First-principles data

| Compound | Case | Functional | Result |
|---|---|---|---|
| first intermediate in the aqueous cleavage of the Si-O bond of Si(NHSiH3)(OSiH3)(OH)-OSiH3 (a cluster model of silicon oxynitride) by water | 3 further explicit waters, in pure water, associative path; at this point: adduct | B3LYP-D4/C-PCM | internuclear distance of the scissile Si–O bond to the leaving group 1.661 Å |
| gaseous SiOF⁺ | singlet, cation of: fluorooxosilicon | ωB97X-D3(BJ) | Si–O distance 1.487 Å; Si–F distance 1.522 Å; θ(F–Si–O) 180 degrees |